First-principles data

- amorphous SiO2 with 4.1 OH per 100 Å² of surface, reaction [C5H13O2Si]* + Ru(tmm)(CO)3 → [C5H13O2Si]Ru(tmm)(CO)2* + CO (Ru(tmm)(CO)3 = tricarbonyl(trimethylenemethane)ruthenium) at a full inhibitor layer of trimethoxy(propyl)silane (bound by Si(nPr)(OMe)3 + H* → SiC5H13O2* + CH4O; 2.8 per nm²), slab cell with a surface area of 1.45 nm²: HSE06-D3(BJ)//r²SCAN+rVV10 (remark: not checked against measurements; an unconfirmed saddle; one patch of a glass that a learned potential made; the slab has a lower form) apparent activation energy relative to the separated reactants 1.36 eV, reaction barrier from the adsorbed state 1.81 eV